BiSn3In2Au4Sb2 (space group #121) by DFT (r2SCAN) => crystallographic density Dx 9.812 g/cm^3, mean nearest-neighbour distance 2.888 Å, lattice constant a 6.747 Å, length of lattice vector c 13.58 Å, average distance from Sn to its 4 nearest neighbors 2.888 Å, average distance from Bi to its 4 nearest neighbors 3.054 Å
ZnLu2C (space group #194) by DFT (r2SCAN) => crystallographic density Dx 9.256 g/cm^3, mean nearest-neighbour distance 2.571 Å, lattice constant a 3.499 Å, length of lattice vector c 14.46 Å, mean bond length between the Lu site and its 3 nearest neighbours 2.405 Å
platinum digermanide (space group #225) by DFT (r2SCAN) => crystallographic density Dx 10.39 g/cm^3, mean nearest-neighbour distance 2.605 Å, lattice constant a 6.015 Å, mean bond length between the Ge site and its 4 nearest neighbours 2.605 Å
Ni7Li (space group #225) by DFT (r2SCAN) => crystallographic density Dx 8.302 g/cm^3, mean nearest-neighbour distance 2.454 Å, lattice constant a 6.940 Å, mean bond length between the Li site and its 12 nearest neighbours 2.454 Å
Sm6ZnCu2Al3 (space group Cmmm) by DFT-PBEsol => crystallographic density Dx 6.925 g/cm^3, mean nearest-neighbour distance 3.074 Å, lattice constant a 5.026 Å, b-axis lattice constant 15.09 Å, length of lattice vector c 7.434 Å, average distance from Zn to its 8 nearest neighbors 3.090 Å
BaGeF4 (space group #38) by DFT-PBEsol => crystallographic density Dx 4.441 g/cm^3, mean nearest-neighbour distance 2.150 Å, lattice constant a 5.561 Å, b-axis lattice constant 6.118 Å, length of lattice vector c 6.286 Å, mean bond length between the Ba site and its 8 nearest neighbours 2.664 Å
Mo3Ta (space group #225) by DFT (r2SCAN) => crystallographic density Dx 12.08 g/cm^3, mean nearest-neighbour distance 2.756 Å, lattice constant a 6.364 Å, mean bond length between the Ta site and its 8 nearest neighbours 2.756 Å
ordered In0.2Al0.8P (space group #8) by DFT (r2SCAN) => crystallographic density Dx 2.921 g/cm^3, mean nearest-neighbour distance 2.384 Å, lattice constant a 13.03 Å, b-axis lattice constant 3.930 Å, length of lattice vector c 9.630 Å, ∠(a, c) of the conventional cell 119.5 °
HfVS2Te2 (space group P-6m2) by r2SCAN+rVV10 => crystallographic density Dx 6.317 g/cm^3, mean nearest-neighbour distance 2.635 Å, lattice constant a 3.553 Å, length of lattice vector c 13.20 Å, mean bond length between the V site and its 6 nearest neighbours 2.698 Å
Zn2MgSeTeS (space group #8) by DFT-PBEsol => crystallographic density Dx 4.493 g/cm^3, mean nearest-neighbour distance 2.438 Å, lattice constant a 21.28 Å, b-axis lattice constant 4.092 Å, length of lattice vector c 7.075 Å, ∠(a, c) of the conventional cell 109.1 °
Ta2NiS6 (space group #136) by DFT (r2SCAN) => crystallographic density Dx 5.947 g/cm^3, mean nearest-neighbour distance 2.322 Å, lattice constant a 5.738 Å, length of lattice vector c 10.40 Å, average distance from S to its 3 nearest neighbors 2.395 Å
AlZn2 (space group #139) by DFT (r2SCAN) => crystallographic density Dx 5.574 g/cm^3, mean nearest-neighbour distance 2.501 Å, lattice constant a 3.534 Å, length of lattice vector c 7.523 Å, mean bond length between the Zn site and its 14 nearest neighbours 2.966 Å
Al2Ta (space group #191) by DFT (r2SCAN) => crystallographic density Dx 8.107 g/cm^3, mean nearest-neighbour distance 2.647 Å, lattice constant a 4.478 Å, length of lattice vector c 2.771 Å, mean bond length between the Ta site and its 14 nearest neighbours 2.910 Å
Al2CdZn3P2N8 (space group #1) by hybrid DFT (HSE06) => crystallographic density Dx 5.152 g/cm^3, mean nearest-neighbour distance 1.781 Å, lattice constant a 5.119 Å, b-axis lattice constant 5.569 Å, length of lattice vector c 6.067 Å, mean bond length between the Al site and its 4 nearest neighbours 1.901 Å
TiTaN2 (space group P-3m1) by DFT-PBEsol => crystallographic density Dx 10.50 g/cm^3, mean nearest-neighbour distance 2.161 Å, lattice constant a 2.906 Å, length of lattice vector c 5.550 Å, mean bond length between the Ti site and its 6 nearest neighbours 2.145 Å
MoZr2 (space group #12) by DFT (r2SCAN) => crystallographic density Dx 7.614 g/cm^3, mean nearest-neighbour distance 2.733 Å, lattice constant a 4.850 Å, b-axis lattice constant 4.776 Å, length of lattice vector c 5.627 Å, ∠(a, c) of the conventional cell 111.3 °
TiTa4C2N3 (space group #156) by DFT (r2SCAN) => crystallographic density Dx 12.78 g/cm^3, mean nearest-neighbour distance 2.212 Å, lattice constant a 2.976 Å, length of lattice vector c 14.19 Å, mean bond length between the Ti site and its 6 nearest neighbours 2.218 Å
PbBaBr4 (space group #2) by r2SCAN+rVV10 => crystallographic density Dx 4.825 g/cm^3, mean nearest-neighbour distance 3.064 Å, average distance from Ba to its 6 nearest neighbors 3.207 Å
PtFrF6 (space group #166), +2% biaxial strain in the (0001) plane by DFT (r2SCAN) => crystallographic density Dx 5.687 g/cm^3, mean nearest-neighbour distance 2.075 Å, shortest F nearest-neighbour distance 1.900 Å, maximum first-shell bond length around fluorine 1.900 Å
Mg2Zr3O8 (space group C2/m) by DFT (r2SCAN) => crystallographic density Dx 4.444 g/cm^3, mean nearest-neighbour distance 2.058 Å, lattice constant a 9.978 Å, b-axis lattice constant 6.271 Å, length of lattice vector c 5.467 Å, ∠(a, c) of the conventional cell 100.4 °
HfNb2 (space group Cmcm) by DFT (r2SCAN) => crystallographic density Dx 10.42 g/cm^3, mean nearest-neighbour distance 2.740 Å, lattice constant a 3.398 Å, b-axis lattice constant 13.75 Å, length of lattice vector c 4.973 Å, mean bond length between the Hf site and its 14 nearest neighbours 3.149 Å
RhPdFeGe (space group #216) by DFT-PBEsol => crystallographic density Dx 10.34 g/cm^3, mean nearest-neighbour distance 2.602 Å, lattice constant a 6.010 Å, mean bond length between the Pd site and its 8 nearest neighbours 2.602 Å
pyrochlore lutetium titanate, -0.5% uniaxial strain along [001] by DFT (r2SCAN) => crystallographic density Dx 7.428 g/cm^3, mean nearest-neighbour distance 2.006 Å, shortest Ti nearest-neighbour distance 1.947 Å, maximum first-shell bond length around titanium 1.949 Å, average transverse strain 0.125 % [measured: unstrained Lu2Ti2O7 (Fd-3m): density = 7290 kg/m³]
ZnCaK2STe2 (space group #8) by DFT (r2SCAN) => crystallographic density Dx 3.330 g/cm^3, mean nearest-neighbour distance 2.737 Å, lattice constant a 14.94 Å, b-axis lattice constant 4.501 Å, length of lattice vector c 8.250 Å, ∠(a, c) of the conventional cell 122.1 °